Calculated properties

formula & symmetry & method & heat of formation [eV atom⁻¹] \\
\hline
Sr$_{2}$IrSnN & P4/mmm & r2SCAN & -0.62 \\
CsZnBe$_{2}$F$_{8}$ & R-3 & r2SCAN & -2.90 \\
ScZrFeCo & F-43m & r2SCAN & -0.15 \\
MgPt$_{2}$In & Pmm2 & r2SCAN & -0.71 \\
PmCmV$_{2}$O$_{8}$ & I-4m2 & r2SCAN & -3.22 \\
Mn$_{2}$Pd$_{4}$Au$_{3}$ & C2/m & r2SCAN & -0.35 \\
CaMg$_{2}$At$_{6}$ & C2/m & r2SCAN+rVV10 & -1.16 \\
RbNaTcBr$_{6}$ & P-31c & r2SCAN+rVV10 & -1.15 \\